First-principles data

Crystal & Symmetry & Case & Functional & Remark & Result \\
\hline
orthorhombic Ca2Si & Pnma & Pr on Ca's site, site 4c at 0.15 0.25 0.58, in the growth that favours it most & r²SCAN with HSE06 band edges & further charges may be stable & defect formation energy with E_F halfway between the VBM and CBM 0.16 eV \\
Zr-Zn compound Zr2Zn & I4/mmm & (103)-oriented surface, Zr2Zn-terminated, with Zr2Zn beneath & r²SCAN & - & isotropic surface stress f (tensile positive) 1.8 N/m \\
BaMnP2O7 & P2_1/c & - & r²SCAN+U & - & V/N 14.1 Å3/atom \\
In2Se2S & I4_1md & Se-on-In antisite (SeIn) & HSE & - & ε(0/+1) − E_v 0.79 eV; E_c − ε(0/+1) 1.56 eV; ε(-1/0) − E_v 1.13 eV; E_c − ε(-1/0) 1.22 eV; ε(-3/-1) − E_v 1.90 eV; E_c − ε(-3/-1) 0.46 eV \\
strontium orthostannate & Cmce & Li at the Sr position (LiSr) & DD-RSH-CAM & - & ε(0/+1) − E_v 1.81 eV; E_c − ε(0/+1) 4.33 eV; ε(-1/0) − E_v 2.16 eV; E_c − ε(-1/0) 3.98 eV \\
monoclinic rubidium tantalate & - & N at the O position (NO), 4i Wyckoff site with reduced coordinates (0.12, 0, 0.45) & r²SCAN with HSE06 band edges & further charges may be stable & PL FWHM (300 K, electron capture, initial charge 0) 0.75 eV \\
Zn4B6O12Te (110) & I-43m & terminated by a half-occupied layer of B, with 2 O beneath, from the bulk band edges & HSE & - & ionization energy 7.91 eV \\
Cu2CdSiS4 & Pmn2_1 & N at the S position (NS), position 2a, x/a = 0, y/b = 0.71, z/c = 0.34 & DD-RSH-CAM & further charges may be stable & ε(-1/0) − E_v 1.49 eV; E_c − ε(-1/0) 1.51 eV \\